formula, symmetry, case, functional, computed smallest direct gap [eV]
trigonal ZrSnSSe3, P3m1, in the SnGeSSe3 lattice, RPBE, 0.777